Computed values

compound, symmetry, system, theory, result
Ni₂PdPt, P4/mmm, -, PBEsol+DMFT, largest lasting moment of a d shell in the paramagnet 0.442 μB; largest instantaneous moment of a d shell 1.065 μB; mass enhancement of the quasiparticles 1.975
AlB2-type B₂Hf, -, "+2% strain along [1-100], no Poisson relaxation", r2SCAN, "density of states within about 0.2 eV of the Fermi level 0.093 states/eV per atom; energy relative to the unstrained cell 7.336 meV/atom; uniaxial stress, positive in tension 11.60 GPa"